Ni4P4Ti3 in #6 / DFT-r2SCAN / shear modulus G 98.4 GPa / modulus of elasticity 249 GPa / Poisson's ratio σ 0.27 / density 5.80 g/cm3 / inverse volume compressibility 176 GPa / universal anisotropy factor A_U 0.11